orthorhombic La₂Pt₃In₃ (space group #38) / DFT-PBEsol / formation energy per atom -0.69 eV atom⁻¹